Computed values

According to HSE06-D3(BJ)//r²SCAN+rVV10, the etch step SOCl2(g) → Cl (on 1 Al) + SOCl (on 1 Al and 1 N) (SOCl2 breaking its S-Cl bond) on clean AlN(10-10) (0.93 nm² supercell) (remark: not checked against measurements) has an energy of the product state with respect to the non-interacting reactants of -5.20 eV.